First-principles data

formula, case, method, remark, result
"CHF3/Ru(0001), clean surface", associative (non-dissociative) adsorption at 0.99 nm⁻², r2SCAN+rVV10, -, distortion energy of the surface on adsorption 0.00 eV; ΔE_def of the adsorbate 0.00 eV; interaction energy of the strained adsorbate and surface in the distortion/interaction analysis -0.28 eV; nonlocal dispersion contribution to the adsorption energy -0.20 eV; zero-point vibrational energy difference upon adsorption 0.01 eV; maximum adsorbate vibrational wavenumber (harmonic approximation) 3069 cm⁻¹
a-InGaZnO4 obtained at a quenching rate of 3 K ps⁻¹, "O atom (bonded to 2 In and 1 Ga; 3.10 Å from the defect) at an O vacancy holding two H (charge 0; as two H on metals; the missing O was bonded to 3 Ga; nearest metals Ga at 1.6 Å, Ga at 2.1 Å, Ga at 2.8 Å, Ga at 2.9 Å and Zn at 3.3 Å)", r2SCAN meta-GGA, such values missed their lab check; a learned potential made the glass; includes a lasting rearrangement of the glass, ¹⁷O quadrupolar coupling constant C_Q -5.31 MHz; EFG asymmetry parameter η 0.59